First-principles data

crystal, space group, theory, result
YRh2Ga3, Cmcm, DFT-r2SCAN, imaginary part of the interband dielectric function at 3 eV 10; imaginary part of the interband dielectric function at 5 eV 9.1
Ba3PuZr2O9, P-3m1, r2SCAN+U, closest Zr–O contact distance 2.09 Å; closest Pu–O contact distance 2.21 Å; closest Ba–O contact distance 2.98 Å
BiGa, "P4/nmm, tetragonal", r2SCAN+rVV10, reflectivity at 450 nm 70 %; reflectivity at 550 nm 56 %; reflectivity at 633 nm 52 %; reflectivity at 650 nm 52 %
BaO₃Sn₂, "C2, monoclinic", r2SCAN shifted to the HSE06 gap, "calculated absorption onset relative to the band gap 0.22 eV; direct absorption onset at α = 10 μm⁻¹ 2.85 eV; absorption coefficient at 589 nm from direct transitions 0.00 per μm; ideal solar cell efficiency η (thickness L = 0.5 μm, direct absorption) 8.5 %"
AlCr₈Ta₃, "P3m1, trigonal", DFT-r2SCAN, optical absorption per unit volume of a small spherical particle in water between 400 and 700 nm 8.2 μm²/μm³; optical absorption per unit volume of a small spherical particle in water between 700 and 1350 nm 3.1 μm²/μm³
C8H6F3NO, P-1, r2SCAN+rVV10, N quadrupolar coupling constant CQ (absolute value) 2.90 MHz; highest NQR transition frequency for N 2.43 MHz
KLaMgS₃, "Pnma, orthorhombic", r2SCAN+rVV10, La quadrupolar coupling constant CQ (absolute value) 33.4 MHz; highest NQR transition frequency for La 6.85 MHz; Vzz(Mg) 1.20 ×10²¹ V/m²; quadrupole asymmetry parameter for magnesium 0.14; Mg quadrupolar coupling constant CQ (absolute value) 5.76 MHz; highest NQR transition frequency for Mg 1.72 MHz
V4Rh3Ir, Pmc21, DFT-r2SCAN, net magnetic moment μ 0.00 Bohr magnetons per atom
Cs5AgF6, C2/m, DFT-r2SCAN, closest Ag–F contact distance 2.19 Å; closest Cs–F contact distance 2.89 Å
Ba₃Se₂Te, "Immm, orthorhombic", r2SCAN+rVV10, E_f -2.28 eV atom⁻¹
CaCl₅RbTl₂, "Immm, orthorhombic", r2SCAN+rVV10, centroid of the occupied Cl 3p PDOS (E_VBM = 0) -1.61 eV
YScGe, P-62m, DFT-r2SCAN, "plasma energy 1.84 eV; rms band velocity at the Fermi level 2.89 ×10⁵ m/s; electrical resistivity times electron MFP 46.2 ×10⁻¹⁶ Ω m²; ħω_p,min 1.36 eV; max. plasma freq. 2.53 eV; best-axis ρλ 24.8 ×10⁻¹⁶ Ω m²"